Simulation summary

Within r²SCAN on a learned potential's paths, migration of the Zn vacancy in Ba₂Zn₃ [#71] (path: the easiest that leads in all three directions) is found to have an energy barrier for 3D migration of 1.58 eV.

O migration by the interstitial mechanism in LaVO3 [P21/c] (charge: -2, path: the easiest that leads in all three directions) was studied in r²SCAN+U on a learned potential's paths, where its energy barrier for 3D migration equals 0.89 eV.

Migration of the Mg vacancy in Mg₂Mn(PO₄)₂ [#14] (ion charge: 2, path: the easiest that leads in all three directions) was studied in r²SCAN+U on a learned potential's paths, where its energy barrier for 3D migration equals 2.23 eV.

Interstitial Rh (Rhᵢ) diffusion in LaRh₂Zn₂B [#123] (path: the easiest that leads in all three directions) was studied in r²SCAN on a learned potential's paths, where its energy barrier for 3D migration equals 1.84 eV.

Migration of the N vacancy in Ta₅N₆ [#193] (path: the easiest that leads in all three directions) was studied in r²SCAN on a learned potential's paths, where its energy barrier for 3D migration equals 5.03 eV.

Within r²SCAN on a learned potential's paths, Zn migration by the interstitial mechanism in ZnIn2SnO6 [R3] (charge: 2, path: the easiest that leads in all three directions) is found to have an energy barrier for 3D migration of 1.95 eV.

Migration of the C vacancy in ZrTa₃C₄ [#139] (path: the easiest that leads in all three directions) was studied in r²SCAN on a learned potential's paths, where its energy barrier for 3D migration equals 3.31 eV.

Within r²SCAN on a learned potential's paths, interstitial Ag (Agᵢ) diffusion in AgCuS (copper silver sulfide) [#62] (ion charge: 1, path: the easiest that leads in all three directions) is found to have an energy barrier for 3D migration of 0.67 eV.

Within r²SCAN on a learned potential's paths, interstitial Be (Beᵢ) diffusion in orthorhombic beryllium silicon nitride [#33] (ion charge: 2, path: the easiest that leads in all three directions) is found to have an energy barrier for 3D migration of 0.41 eV.

Interstitial Cu (Cuᵢ) diffusion in cubic antiperovskite manganese copper nitride (path: the easiest that leads in all three directions) was studied in r²SCAN on a learned potential's paths, where its energy barrier for 3D migration equals 1.02 eV.

Within r²SCAN on a learned potential's paths, migration of the Te vacancy in V₃Te₄ [#12] (path: the easiest that leads in all three directions) is found to have an energy barrier for 3D migration of 1.75 eV.

Ca migration by the interstitial mechanism in Ca6In2O [Fm-3m] (path: the easiest that leads in all three directions) was studied in r²SCAN on a learned potential's paths, where its energy barrier for 3D migration equals 0.25 eV.

Migration of the S vacancy in MnSc₃S₆ [#146] (path: the easiest that leads in all three directions) was studied in r²SCAN on a learned potential's paths, where its energy barrier for 3D migration equals 0.98 eV.

Migration of the Zn vacancy in SrZn₂ [#74] (path: the easiest that leads in all three directions) was studied in r²SCAN on a learned potential's paths, where its energy barrier for 3D migration equals 0.80 eV.

Within r²SCAN+U on a learned potential's paths, Sr migration by the vacancy mechanism in α-Sr2VO4 [I4/mmm] (charge: 2, path: the easiest that leads in all three directions) is found to have an energy barrier for 3D migration of 3.37 eV.

Within r²SCAN on a learned potential's paths, interstitial Cu (Cuᵢ) diffusion in chalcopyrite copper gallium selenide (ion charge: 1, path: the easiest that leads in all three directions) is found to have an energy barrier for 3D migration of 0.24 eV.

Migration of the Sr vacancy in Sr₂GeO₄ (strontium orthogermanate) [#14] (ion charge: 2, path: the easiest that leads in all three directions) was studied in r²SCAN on a learned potential's paths, where its energy barrier for 3D migration equals 1.80 eV.

Within r²SCAN+rVV10 on a learned potential's paths, migration of the Ca vacancy in Ca₅Sn₂As₆ [#55] (ion charge: 2, path: the easiest that leads in all three directions) is found to have an energy barrier for 3D migration of 1.56 eV.

Within r²SCAN+rVV10 on a learned potential's paths, Se migration by the vacancy mechanism in rhombohedral Bi2Se3 [R-3m] (charge: -2, path: the easiest that leads in all three directions) is found to have an energy barrier for 3D migration of 1.52 eV.

Within r²SCAN on a learned potential's paths, migration of the N vacancy in InN (indium(III) nitride) (ion charge: -3, path: the easiest that leads in all three directions) is found to have an energy barrier for 3D migration of 2.27 eV.

Migration of the Cs vacancy in CsBF₄ (cesium fluoroborate) [#62] (ion charge: 1, path: the easiest that leads in all three directions) was studied in r²SCAN on a learned potential's paths, where its energy barrier for 3D migration equals 0.96 eV.

Migration of the O vacancy in baddeleyite-type hafnium dioxide (ion charge: -2, path: the easiest that leads in all three directions) was studied in r²SCAN on a learned potential's paths, where its energy barrier for 3D migration equals 1.15 eV.

Within r²SCAN on a learned potential's paths, migration of the Sr vacancy in Ruddlesden–Popper Sr₃Ti₂O₇ (ion charge: 2, path: the easiest that leads in all three directions) is found to have an energy barrier for 3D migration of 4.56 eV.

Migration of the Cu vacancy in Cu₄CdZnSn₂S₈ [#111] (ion charge: 1, path: the easiest that leads in all three directions) was studied in r²SCAN on a learned potential's paths, where its energy barrier for 3D migration equals 1.36 eV.